Simulation summary

Calculations on monoclinic SrMgP3O2N5 (P21/c) with r2SCAN meta-GGA yield a closest P–O contact distance of 1.55 Å, a closest P–N contact distance of 1.62 Å, a closest Mg–O contact distance of 2.04 Å and a closest Sr–O contact distance of 2.57 Å. With r2SCAN+rVV10, we obtain for W2MoTe2Se4 (P-6m2) a closest W–Se contact distance of 2.55 Å and a closest Mo–Te contact distance of 2.69 Å. With r2SCAN+U, we obtain for Ba3Nb2VO9 (P-3m1) a closest Nb–O contact distance of 1.94 Å, a closest V–O contact distance of 2.11 Å and a closest Ba–O contact distance of 2.88 Å. Calculations on monoclinic Sc3Te2S2 (C2/m) with r2SCAN meta-GGA yield a closest Sc–S contact distance of 2.63 Å and a closest Sc–Te contact distance of 2.86 Å. Calculations on tetragonal Ga2TeS4 (I4/m) with r2SCAN+rVV10 yield a closest Ga–S contact distance of 2.30 Å and a closest Te–S contact distance of 2.70 Å. Calculations on rhombohedral CsRb4K3I8 (R-3m) with r2SCAN+rVV10 yield a closest Rb–I contact distance of 3.55 Å, a closest K–I contact distance of 3.57 Å and a closest Cs–I contact distance of 3.70 Å. Calculations on double perovskite Sr2NiUO6 with r2SCAN+U yield a closest U–O contact distance of 2.08 Å, a closest Ni–O contact distance of 2.09 Å and a closest Sr–O contact distance of 2.53 Å. With r2SCAN meta-GGA, we obtain for tetragonal Sb2O(SO4)2 (P41212) a closest S–O contact distance of 1.46 Å and a closest Sb–O contact distance of 1.92 Å. With r2SCAN+rVV10, we obtain for Dy(H2PO2)3 (C2/m) a closest H–P contact distance of 1.40 Å, a closest P–O contact distance of 1.51 Å and a closest Dy–O contact distance of 2.23 Å. Calculations on orthorhombic BaCo(SeO3)2 (Pnma) with r2SCAN+U yield a closest Se–O contact distance of 1.69 Å, a closest Co–O contact distance of 2.08 Å and a closest Ba–O contact distance of 2.79 Å. With r2SCAN meta-GGA, we obtain for hexagonal Hf2GaN (P63/mmc) a closest Hf–N contact distance of 2.24 Å and a closest Hf–Ga contact distance of 2.87 Å. With r2SCAN meta-GGA, we obtain for orthorhombic Mg3CrN4 (Pmn21) a closest Cr–N contact distance of 1.71 Å and a closest Mg–N contact distance of 2.03 Å. Calculations on monoclinic Fe3O2(PO4)2 (P21/c) with r2SCAN+U yield a closest P–O contact distance of 1.51 Å and a closest Fe–O contact distance of 1.83 Å. With r2SCAN meta-GGA, we obtain for tetragonal NdSeF (P4/nmm) a closest Nd–F contact distance of 2.55 Å and a closest Nd–Se contact distance of 3.02 Å. With r2SCAN+U, we obtain for monoclinic Ag2MgMnO4 (P2/m) a closest Mn–O contact distance of 1.89 Å, a closest Mg–O contact distance of 2.04 Å and a closest Ag–O contact distance of 2.08 Å. With r2SCAN meta-GGA, we obtain for tetragonal Y2Be2SiO7 (P-421m) a closest Be–O contact distance of 1.56 Å, a closest Si–O contact distance of 1.63 Å and a closest Y–O contact distance of 2.25 Å. Calculations on monoclinic AgBi2S3Cl (P21/m) with r2SCAN meta-GGA yield a closest Bi–S contact distance of 2.59 Å, a closest Ag–S contact distance of 2.71 Å and a closest Bi–Cl contact distance of 3.01 Å. Calculations on orthorhombic LaY2TaO7 (Cmcm) with r2SCAN meta-GGA yield a closest Ta–O contact distance of 1.98 Å, a closest Y–O contact distance of 2.17 Å and a closest La–O contact distance of 2.40 Å. Calculations on tetragonal GeMoO4 (I41md) with r2SCAN+U yield a closest Ge–O contact distance of 1.90 Å and a closest Mo–O contact distance of 1.97 Å. Calculations on trigonal Zn3MnS4 (P3m1) with r2SCAN meta-GGA yield a closest Zn–S contact distance of 2.34 Å and a closest Mn–S contact distance of 2.38 Å. Calculations on triclinic Li2NiW2O8 (P-1) with r2SCAN+U yield a closest W–O contact distance of 1.77 Å, a closest Li–O contact distance of 1.97 Å and a closest Ni–O contact distance of 2.04 Å. Calculations on cubic Sr2FeH6 (Fm-3m) with r2SCAN meta-GGA yield a closest Fe–H contact distance of 1.61 Å and a closest Sr–H contact distance of 2.63 Å. Calculations on rhombohedral LiNbO2 (lithium niobite) (R3m) with r2SCAN meta-GGA yield a closest Li–O contact distance of 2.08 Å and a closest Nb–O contact distance of 2.13 Å. With r2SCAN meta-GGA, we obtain for YMgCuP2 (P3m1) a closest Cu–P contact distance of 2.40 Å, a closest Mg–P contact distance of 2.48 Å and a closest Y–P contact distance of 2.80 Å. Calculations on tetragonal Yb2MgSi2 (P4/mbm) with r2SCAN meta-GGA yield a shortest Si–Si distance of 2.37 Å, a closest Mg–Si contact distance of 2.86 Å and a closest Yb–Si contact distance of 2.98 Å. With r2SCAN+U, we obtain for monoclinic MgMnP2O7 (C2) a closest P–O contact distance of 1.51 Å, a closest Mg–O contact distance of 2.04 Å and a closest Mn–O contact distance of 2.12 Å. With r2SCAN meta-GGA, we obtain for cubic KY3F10 a closest Y–F contact distance of 2.20 Å and a closest K–F contact distance of 2.76 Å. Calculations on rhombohedral Ba2NiTe3O12 (R-3m) with r2SCAN+U yield a closest Te–O contact distance of 1.85 Å, a closest Ni–O contact distance of 2.04 Å and a closest Ba–O contact distance of 2.80 Å. Calculations on α-CoI2 (P-3m1) with r2SCAN+U+rVV10 yield a closest Co–I contact distance of 2.81 Å. Calculations on Zn3BeO4 (Pmn21) with r2SCAN meta-GGA yield a closest Be–O contact distance of 1.64 Å and a closest Zn–O contact distance of 1.95 Å. With r2SCAN meta-GGA, we obtain for hexagonal Nb3AsTe3 (P63/m) a closest Nb–As contact distance of 2.67 Å and a closest Nb–Te contact distance of 2.75 Å. Calculations on Sb2S3 (P21/c) with r2SCAN+rVV10 yield a closest Sb–S contact distance of 2.44 Å.